a search for hops corrected in HSE06 (with a learned potential, which alone relaxed some or all structures) predicts that Pb5S2Br6 (#12) has a migration barrier for Br by vacancies along the easiest path, by HSE06 of 0.404 eV.
a search for hops corrected in HSE06 (with a learned potential, which alone relaxed some or all structures) predicts that Bi3SeBr7 (#156) (remark: here with no correction for the supercell's size) has a migration barrier for Br by vacancies along the easiest path, by HSE06 of 0.345 eV.